Computed values

DFT-HSE06 gives the (01-12) huntite-type TbFe3(BO3)4 surface (O-terminated, with TbBO (out of TbFeB2O2) and O beneath, from the bulk band edges) (remark: 4f levels left out) a conduction band minimum below the vacuum level of 4.0 eV. DFT-HSE06 predicts that the (10-1) SrFe3O(PO4)3 surface (P21/m, no. 11) (SrO-terminated, with P beneath, from the bulk band edges) has a conduction band minimum below the vacuum level of 3.7 eV. DFT-r2SCAN gives the (011) Li3NbO4 surface (P2/c, no. 13) (Li2O-terminated, with O beneath, from the bulk band edges) a conduction band minimum below the vacuum level of 2.2 eV. DFT-HSE06 gives the (110) Bi2Si2O7 surface (C2/m, no. 12) (O-terminated, with O and Bi beneath, from the bulk band edges) a conduction band minimum below the vacuum level of 3.5 eV. r²SCAN+rVV10 predicts that the (001) surface of AgCd2InS4 (Cm) (ending in Cd over S, from the bulk band edges) has a conduction band minimum below the vacuum level of 4.7 eV. DFT-HSE06 gives the (221) cubic perovskite LaGaO3 surface (terminated by a half-occupied layer of GaO2, with LaO beneath, from the bulk band edges) a conduction band minimum below the vacuum level of 1.6 eV. DFT-r2SCAN gives the (111) Li4PbO4 surface (Cmcm, no. 63) (O-terminated, with 3 Li beneath, from the bulk band edges) a conduction band minimum below the vacuum level of 4.3 eV. DFT-r2SCAN predicts that the (10-11) Ba3Sc2WO9 surface (P-3m1, no. 164) (terminated by a half-occupied layer of BaO, with ScO2 beneath, from the bulk band edges) has a conduction band minimum below the vacuum level of 2.0 eV.